{"compound": "SrTl(110) [Pm3̄m]/CuAlS₂(101) [I4̄2d] stack", "method": "r2SCAN+rVV10", "shortest distance across [Å]": 2.79, "interface dipole [eV]": -1.79}
{"compound": "single-layer GaSe/Bi(011̄2) interface", "method": "r2SCAN+rVV10 with HSE06 band edges", "remark": "this method failed a lab check: a barrier's change between two contacts, against spectra", "electron barrier [eV]": 0.818, "hole barrier [eV]": 2.17}
{"compound": "Ti₅Si₄(101) [P4₁2₁2]/TaSi₂(101̄0) [P6₄22] stack", "method": "r2SCAN+rVV10", "work of separation [J/m²]": 3.60, "shortest distance across [Å]": 2.36, "contact potential [eV]": 0.639}
{"compound": "Mg₃NF₃(100) [Pm3̄m]/GeTe(100) [Fm3̄m] stack", "method": "r2SCAN+rVV10", "work of separation [J/m²]": 0.681, "shortest distance across [Å]": 2.24, "interface dipole [eV]": -2.20}